DFT results

Task: estimate the r2SCAN result for B2 ScCu (Pm-3m).
Answer: calculated band gap 0.00 eV
Measurements on ScCu (Pm-3m) find a band gap of 0 eV (CsCl type, a metal, no gap).

Task: estimate the PBEsol result for Ga4AlAs3Sb2 (Imm2) (at 1 GPa).
Answer: calculated smallest direct gap 0.271 eV

Task: estimate the r2SCAN result for Pb3AsClBr2 (P4/mmm) (remark: doubtful: differences from other cells or methods may come from unequal k-meshes, smearings or other settings).
Answer: shear modulus (Hill average) 17.55 GPa, Young's modulus (Hill average) 45.56 GPa, elastic constant C11 88.64 GPa, elastic constant C12 14.57 GPa, elastic constant C13 10.32 GPa and elastic constant C33 90.64 GPa

Q: What does HSE06 give for Cu4B4TeSSe6 (P1) (remark: doubtful: the result may have an error that comes from the set-up or the analysis)?
A: The mean distance from the Cu site to its first shell of neighbours is 2.465 Å.